DFT results

Task: estimate the SOGGA result for orthorhombic Sr3Pd6Sn3As2P (Fmm2, #42) (remark: doubtful: it includes the strain energy of another functional's geometry).
Answer: formation energy referenced to the I4mm phases of SrPd2SnP and SrPd2SnAs -3.373 meV/atom